Calculated properties

the reaction CH2CH* → CH2* + CH* on Si-terminated IrSi(011) (axes b < a < c) by rev-vdW-DF2 (remark: not checked against measurements) -> energy of reaction with all species adsorbed separately 0.85 eV
bare copper(111), reaction Hf(NMe2)4 → C8H23HfN4* + H* (by C-H scission; Hf(NMe2)4 = tetrakis(dimethylamido)hafnium) at a full inhibitor layer of iodoethane (bound by EtI → C2H5* + I*; 2.7 per nm²), 1.48 nm² periodic slab model by optB88-vdW//r²SCAN+rVV10 (remark: not checked against measurements; a product has no bond to the surface, and might desorb; the inhibitors move aside, over an unknown barrier) -> reaction energy before product desorption, relative to the separated reactants -0.10 eV
the reaction CCCC* → CCC* + C* on Si-terminated tetragonal MoSi2(112) by RPBE//rev-vdW-DF2 (remark: not checked against measurements; the surface itself rearranges) -> energy of reaction with all species adsorbed separately 0.27 eV
a-SiO2 with an OH site density of 4.1 sites/nm², reaction imidazole → N2C3H3* + H* (by N-H scission, opening one of the surface's Si-O bonds), 1.45 nm² periodic slab model by rev-vdW-DF2//r²SCAN+rVV10 (remark: not checked against measurements; one patch of a glass that a learned potential made; the slab has a lower form) -> reaction energy before product desorption, relative to the separated reactants -0.05 eV
the reaction CH2CCHC(CH2)O* → CH2C(O)CHCCH* + H* on Sc/Si-terminated ScSi(010) (axes c < a < b) by RPBE//rev-vdW-DF2 (remark: not checked against measurements) -> energy of reaction with all species adsorbed separately 0.23 eV
Ru(0001) whose terrace holds 1.0 F atoms per nm², etch step *RuOF2 + *F → RuOF3(g) (the Ru is an adatom, and takes F from the terrace), in-plane supercell area: 1.01 nm2 by RPBE//r²SCAN+rVV10 (remark: not checked against measurements) -> ΔEr for forming the adsorbed products, before they desorb 0.54 eV, ΔEr to the lowest-energy adsorbed product found 0.14 eV
bare tungsten(110), reaction [CH3O3S]* + Hf(NMe2)4 → NMe2* + [CH3O3S]Hf(NMe2)3* (Hf(NMe2)4 = tetrakis(dimethylamido)hafnium) at a full inhibitor layer of methanesulfonic acid (bound by MeSO3H → CH3SO3* + ½ H2; 6.1 per nm²), less one molecule per cell,, 1.48 nm² periodic slab model by rev-vdW-DF2//r²SCAN+rVV10 (remark: not checked against measurements) -> reaction energy before product desorption, relative to the separated reactants 1.01 eV
reaction Ni(CH2CHCH2)(Cp)* + H* → Ni(CH2CHCH2)* + CpH* on Ni(111) by RPBE//rev-vdW-DF2 (remark: this method puts whole depositions too far uphill) -> energy of reaction with all species adsorbed separately -0.77 eV
reaction NiCp2* → Ni(cyclo[CCHCHCHCH])(Cp)* + H* on Ni/Si-terminated NiSi(111) by optB88-vdW//rev-vdW-DF2 (remark: this method puts whole depositions too far uphill) -> energy of reaction with all species adsorbed separately -1.86 eV
the reaction SiHCl3* → SiHCl2* + Cl* on Rh(111) by rev-vdW-DF2 (remark: not checked against measurements) -> energy of reaction with all species adsorbed separately -1.72 eV
CHNH(ads) → HCN(ads) + H(ads) on C54-TiSi2(131) (Si/Ti termination, a < b < c) by r²SCAN+rVV10//rev-vdW-DF2 (remark: not checked against measurements; the surface itself rearranges) -> energy of reaction with all species adsorbed separately 0.46 eV
surface reaction Al(CH3)2ClI* + TiI3* → Ti(CH3)I3* + Al(CH3)ClI* on the Al-terminated γ-TiAl(110) surface by optB88-vdW//rev-vdW-DF2 (remark: this method puts whole depositions too far uphill) -> energy of reaction with all species adsorbed separately -0.28 eV
the reaction CH3CH2CH2C* → CH3CH2CHC* + H* on Co(0001) by r²SCAN+rVV10//rev-vdW-DF2 (remark: not checked against measurements) -> energy of reaction with all species adsorbed separately -0.14 eV
Hf(NH2)Br* → Hf(NH2)* + Br* on Hf/N-terminated HfN(100) by r²SCAN+rVV10//rev-vdW-DF2 (remark: this method puts whole depositions too far uphill; the program warned about an electronic state) -> energy of reaction with all species adsorbed separately 0.86 eV
surface reaction CHNH* → HCN* + H* on the Si-terminated PtSi(011) surface (axes b < a < c) by rev-vdW-DF2 (remark: not checked against measurements) -> energy of reaction with all species adsorbed separately -0.03 eV
the reaction COH* → CO* + H* on Si-terminated CoSi2(111) by rev-vdW-DF2 (remark: not checked against measurements) -> energy of reaction with all species adsorbed separately -1.36 eV
Si0.5Ge0.5(100)-(2×1), with one Cl on each dimer atom, reaction BCl3 → BCl2* + Cl* (with further changes of bonds, opening one of the surface's Si-Ge bonds), 1.22 nm² cell by optB88-vdW//r²SCAN+rVV10 (remark: not checked against measurements; one random arrangement of the alloy; other bonds change too) -> reaction energy before product desorption, relative to the separated reactants 0.70 eV
the reaction SiF2I* → SiF2* + I* on Si-terminated tetragonal WSi2(112) by optB88-vdW//rev-vdW-DF2 (remark: not checked against measurements) -> energy of reaction with all species adsorbed separately -0.32 eV
bare TiN(100), reaction benzaldehyde → C7H5O* + H* (by C-H scission, with the H going to the surface's N), 1.16 nm² cell by RPBE//r²SCAN+rVV10 (remark: not checked against measurements) -> reaction energy before product desorption, relative to the separated reactants 0.91 eV
a-Al2O3 with an OH site density of 7.2 sites/nm², reaction OH* + FC6H4NH2 → C6H5FN* + H2O, 1.11 nm² periodic slab model by HSE06-D3(BJ)//r²SCAN+rVV10 (remark: not checked against measurements; one patch of a glass that a learned potential made; the slab has a lower form) -> reaction energy before product desorption, relative to the separated reactants -0.45 eV, ΔEr for non-interacting reactants going to non-interacting products 0.06 eV, ΔEr for non-interacting reactants going to non-interacting products, with the surface annealed -0.20 eV, by-product desorption energy 0.50 eV
reaction Mo(C6H6)* → Mo* + C6H6* on Mo(110) precovered with 4.5 CN per nm², periodic surface cell of 1.12 square nanometres by r²SCAN+rVV10//rev-vdW-DF2 (remark: this method puts whole depositions too far uphill; the layer rearranges into a higher form than its reference, and a lower one may exist) -> energy of reaction with all species adsorbed separately 0.38 eV
the reaction CN* → C* + N* on Si-terminated TiSi(210) (axes b < c < a) by optB88-vdW//rev-vdW-DF2 (remark: not checked against measurements; the surface itself rearranges) -> energy of reaction with all species adsorbed separately -0.26 eV
Si(111), with one H on each top Si atom, etch step (*Si)GeCl3 → *SiCl + GeCl2(g) (GeCl2 leaving), 1.15 nm² cell by HSE06-D3(BJ)//r²SCAN+rVV10 with a CCSD(T) cluster correction (remark: not checked against measurements) -> reaction energy (to the adsorbed products, before desorption) 0.44 eV
hydroxylated monoclinic HfO2(-111) with 2.3 terminal and 2.3 bridging OH/nm², reaction O-HfCl3* + OH → O-HfCl2(OH)* + Cl (ligand's substitution by a radical; following O-H* + HfCl4 → O-HfCl3* + HCl; the grafted Hf is bonded to two O and one OH of the surface), 1.31 nm² simulation cell by r²SCAN+rVV10 (remark: not checked against measurements) -> energy change on going from the separated reactants to the separated products -0.82 eV
the reaction cyclo[C(CCH2)CCHCHCH]* → cyclo[CCCHCHCH]* + CH2C* on Si-terminated NiSi2(111) by r²SCAN+rVV10//rev-vdW-DF2 (remark: not checked against measurements) -> energy of reaction with all species adsorbed separately 0.56 eV
hydrogen-passivated germanium (001) 2×1 surface at +1.5% strain parallel to the surface, reaction H* + H* → H2(g) (recombinative desorption) at neighbouring atoms of two dimers in one row (Ge-H and Ge-H), 2.64 nm² simulation cell by HSE06-D3(BJ)//r²SCAN+rVV10 (remark: not checked against measurements) -> energy change of reaction, final state = separated products 1.68 eV, reaction energy, final state = products on the surface before desorption 1.61 eV, product desorption energy 0.08 eV
reaction Al(dmap)Cl* → AlCl* + dmap* on Al-terminated θ-CuAl2(001), dmap: 1-dimethylamino-2-propoxide by r²SCAN+rVV10//rev-vdW-DF2 (remark: this method puts whole depositions too far uphill) -> energy of reaction with all species adsorbed separately 0.36 eV
decomposition of adsorbed MoO2(NH)Cl to adsorbed MoO2Cl and NH over the Mo/N-terminated (001) surface of β-Mo2N by RPBE//rev-vdW-DF2 (remark: this method puts whole depositions too far uphill; the program warned about an electronic state) -> energy of reaction with all species adsorbed separately 0.09 eV
otherwise H-terminated GaN(0001) slab with its in-plane lattice constants strained by +1.5%, reaction CH3* + H* → CH4(g) (recombinative desorption) at two neighbouring top atoms (Ga-CH3 and Ga-H), three out of four top-layer atoms carry H, 1.08 nm² simulation cell by RPBE//r²SCAN+rVV10 (remark: not checked against measurements) -> energy change of reaction, final state = separated products 1.43 eV, reaction energy, final state = products on the surface before desorption 1.58 eV, product desorption energy -0.16 eV
reaction OH* → H* + O* on Si-terminated ZrSi2(021) (axes c < a < b) by optB88-vdW//rev-vdW-DF2 (remark: not checked against measurements) -> energy of reaction with all species adsorbed separately -0.68 eV
the reaction Al(acac)I2* → Al(acac)I* + I* on Al/Sc-terminated Al3Sc(111), acac: acetylacetonate by rev-vdW-DF2 (remark: this method puts whole depositions too far uphill) -> energy of reaction with all species adsorbed separately -0.05 eV
clean GaN(11-20), reaction Si (adatom) + Ga (top layer) → Si (top layer) + Ga (adatom) (an adatom's exchange into the top layer), 1.14 nm² cell by r²SCAN+rVV10 (remark: not checked against measurements) -> reaction energy (ΔE_rxn) -2.15 eV